## ScRuP (P6̄2m), electrons as charge carriers
r²SCAN+SOC results
remark: The undoped crystal's own electrons and holes change the coefficient by 10 μV/K or more up to 10²¹ per cm³ at 300 K, up to 10²¹ at 600 K and up to 10²¹ at 900 K, and the second set's often at heavier doping and lower temperature too. Those values, of which some even have their sign reversed, hang on the overlap, and on giving electrons and holes the same relaxation time. r2SCAN can close a real gap. HSE06 gives these bands no gap
Seebeck coefficient at 300 K (doping 1e+18 per cm³): -1 μV/K
Seebeck coefficient at 300 K (doping 1e+19 per cm³): -1 μV/K
Seebeck coefficient at 300 K (doping 1e+20 per cm³): -1 μV/K
Seebeck coefficient at 300 K (doping 1e+21 per cm³): 0 μV/K

## La₂Bi₂Ti₃O₁₂ (Fmm2)
r²SCAN results
elastic constant (C11): 250 GPa
elastic constant (C12): 62.2 GPa
elastic constant (C13): 41.2 GPa
elastic constant (C22): 136 GPa
elastic constant (C23): 52.2 GPa
elastic constant (C33): 229 GPa